| Crystal | Case | Functional | Remark | Cu-C distance in the transition state (breaking bond) [Å] | Magnitude of the transition state's imaginary frequency (rigid slab) [cm-1] | Zero-point correction to the forward barrier [eV] |
|---|---|---|---|---|---|---|
| reaction Cu(hfac)(cod)* → Cu(hfac)* + cod* on Al-terminated θ-CuAl2(001) precovered with 1.6 hfac per nm² | 1.83 nm² cell, cod: 1,5-cyclooctadiene, hfac: hexafluoroacetylacetonate | rev-vdW-DF2 | the barrier may be far too high, as the path may not begin at the reactant's lowest pose; the surface itself rearranges; the layer rearranges into a higher form than its reference, and a lower one may exist; further bonds break past the saddle | 3.60 | 52 | -0.05 |